Computed values

Task: estimate the GGA-PBEsol result for randomly distributed Re_Al substitutional defects in cubic Al$_3$Sc (Pm$\bar{3}$m) (12.0 per 100 lattice sites, or 16% of the Al sites).
Answer: closest Re···Re contact 2.46 Å, minimum Re–Sc nearest-neighbor distance 2.72 Å, minimum Re–Al nearest-neighbor distance 2.65 Å, closest Sc···Sc contact 3.79 Å, minimum Sc–Al nearest-neighbor distance 2.74 Å and closest Al···Al contact 2.66 Å